r2SCAN gives GaCo6La12 (space group Im-3) a nearest-neighbour Co–Co distance of 2.27 angstrom, a dNN(La–Co) of 2.80 angstrom and a dNN(La–Ga) of 3.67 angstrom.

r2SCAN predicts that UCe3Li3S8 (space group R-3m) has a dNN(U–S) of 2.71 angstrom, a dNN(Li–S) of 2.80 angstrom and a dNN(Ce–S) of 2.84 angstrom.

r2SCAN predicts that Cu4GeP10 (space group R3m) has a nearest-neighbour P–P distance of 2.17 angstrom, a dNN(Cu–P) of 2.21 angstrom and a dNN(Ge–P) of 2.56 angstrom.

r2SCAN gives Ag13Pd3 (space group Amm2) a nearest-neighbour Ag–Ag distance of 2.84 angstrom and a dNN(Pd–Ag) of 2.84 angstrom.

r2SCAN+U predicts that VCa2K3F9 (space group P-3m1) has a dNN(V–F) of 2.07 angstrom, a dNN(Ca–F) of 2.19 angstrom and a dNN(K–F) of 3.00 angstrom.

r2SCAN gives LaRh2Ga5 (space group Immm) a dNN(Rh–Ga) of 2.36 angstrom and a dNN(La–Ga) of 3.35 angstrom.

r2SCAN+rVV10 gives HgRb2Cl2F2 (space group I4/mmm) a dNN(Hg–F) of 2.35 angstrom, a dNN(Hg–Cl) of 2.52 angstrom and a dNN(Rb–F) of 3.00 angstrom.

r2SCAN predicts that TcCeAsN (space group P4/nmm) has a dNN(Ce–N) of 2.28 angstrom and a dNN(Tc–As) of 2.50 angstrom.

r2SCAN gives Cr4WTi (space group F-43m) a nearest-neighbour Cr–Cr distance of 2.40 angstrom, a dNN(Ti–Cr) of 2.81 angstrom and a dNN(W–Cr) of 2.81 angstrom.

r2SCAN predicts that Ir2Rh4La9 (space group P-3c1) has a dNN(La–Rh) of 2.88 angstrom and a dNN(La–Ir) of 2.90 angstrom.

r2SCAN gives YAu (space group Cmcm) a dNN(Y–Au) of 3.01 angstrom.

r2SCAN predicts that Pd6Ni5Fe (space group P2/m) has a dNN(Ni–Pd) of 2.61 angstrom and a dNN(Fe–Pd) of 2.62 angstrom.

r2SCAN gives Sc5Pt4Sn (space group P4/mmm) a dNN(Sc–Pt) of 2.83 angstrom and a dNN(Sc–Sn) of 3.19 angstrom.

r2SCAN gives cubic Laves phase Ni2Sc a nearest-neighbour Ni–Ni distance of 2.42 angstrom and a dNN(Sc–Ni) of 2.84 angstrom.

r2SCAN+U predicts that NiPrO3 (space group Pnma) has a dNN(Ni–O) of 1.94 angstrom and a dNN(Pr–O) of 2.40 angstrom.

r2SCAN gives FrTaN2 (space group Fd-3m) a dNN(Ta–N) of 1.93 angstrom and a dNN(Fr–N) of 3.70 angstrom.

r2SCAN predicts that RbAg2F3 (space group Pmmn) has a dNN(Ag–F) of 2.32 angstrom and a dNN(Rb–F) of 2.84 angstrom.

r2SCAN+rVV10 predicts that TcCs5O4F2 (space group Amm2) has a dNN(Tc–O) of 1.83 angstrom, a dNN(Cs–F) of 2.89 angstrom and a dNN(Cs–O) of 2.90 angstrom.

r2SCAN+rVV10 gives PdSe2Br6 (space group P-1) a dNN(Se–Br) of 2.33 angstrom, a dNN(Pd–Se) of 2.41 angstrom and a dNN(Pd–Br) of 2.46 angstrom.

r2SCAN gives Co8YLaB2 (space group P6/mmm) a dNN(Co–B) of 2.04 angstrom, a nearest-neighbour Co–Co distance of 2.45 angstrom, a dNN(Y–Co) of 2.91 angstrom and a dNN(La–Co) of 2.92 angstrom.

r2SCAN predicts that Ca5BC4Cl3 (space group Cmcm) has a nearest-neighbour C–C distance of 1.25 angstrom, a dNN(B–C) of 1.44 angstrom, a dNN(Ca–C) of 2.38 angstrom, a dNN(Ca–B) of 2.57 angstrom and a dNN(Ca–Cl) of 2.81 angstrom.

r2SCAN+rVV10 gives MnCuCsSe3 (space group P2_1/m) a dNN(Cu–Se) of 2.42 angstrom, a dNN(Mn–Se) of 2.51 angstrom and a dNN(Cs–Se) of 3.56 angstrom.

r2SCAN predicts that RbF2 (space group I4/mmm) has a nearest-neighbour F–F distance of 1.95 angstrom and a dNN(Rb–F) of 2.85 angstrom.

r2SCAN gives Au6LaSi2 (space group P4/mmm) a nearest-neighbour Si–Si distance of 2.42 angstrom, a dNN(Au–Si) of 2.51 angstrom, a nearest-neighbour Au–Au distance of 2.92 angstrom and a dNN(La–Au) of 3.25 angstrom.

r2SCAN gives AlAu2Pd3 (space group Cmmm) a dNN(Pd–Al) of 2.61 angstrom and a dNN(Pd–Au) of 2.69 angstrom.

r2SCAN gives Al11Zr4Ge (space group Pmmm) a nearest-neighbour Al–Al distance of 2.83 angstrom, a dNN(Al–Ge) of 2.83 angstrom, a dNN(Zr–Al) of 2.83 angstrom and a dNN(Zr–Ge) of 2.83 angstrom.

r2SCAN+rVV10 predicts that SrPdTe (space group I41md) has a dNN(Pd–Te) of 2.64 angstrom and a dNN(Sr–Pd) of 3.39 angstrom.

r2SCAN+rVV10 gives C24H22N8O8Zn (space group P-1) a dNN(O–H) of 0.97 angstrom, a dNN(N–H) of 1.02 angstrom, a dNN(C–H) of 1.08 angstrom, a dNN(O–N) of 1.25 angstrom, a dNN(C–N) of 1.33 angstrom and a nearest-neighbour C–C distance of 1.38 angstrom.

r2SCAN gives ScRuSb (space group P-62m) a dNN(Ru–Sb) of 2.63 angstrom and a dNN(Sc–Sb) of 2.90 angstrom.

r2SCAN+rVV10 predicts that K4U3ZrS8 (space group R-3m) has a dNN(Zr–S) of 2.67 angstrom, a dNN(U–S) of 2.80 angstrom and a dNN(K–S) of 3.11 angstrom.

r2SCAN gives AlZn4Pt5 (space group P4/mmm) a dNN(Pt–Al) of 2.62 angstrom and a dNN(Pt–Zn) of 2.65 angstrom.

r2SCAN gives TiCuAgZn (space group F-43m) a dNN(Cu–Zn) of 2.67 angstrom, a dNN(Ti–Ag) of 2.67 angstrom and a dNN(Ti–Cu) of 2.67 angstrom.